Calculated properties

## C$_{8}$CrMg$_{3}$Nb$_{4}$ [R-3m]
GGA-PBEsol results
modulus of rigidity: 143 GPa
Young's modulus: 353 GPa

## Fe$_{4}$N$_{4}$Na(01-11) [P-3m1]
r²SCAN results
work function φ: 4.20 eV

## F$_{7}$IrTe [P1]
r2SCAN+rVV10 results
average volume per atom: 14.5 A^3/atom

## Cu$_{2}$Ni$_{3}$S$_{4}$ [I-42d]
r2SCAN+rVV10 results
density ρ: 5.24 g/cm^3
E$_{coh}$: 4.25 eV per atom
D(E$_{F}$): 0.501 per eV per atom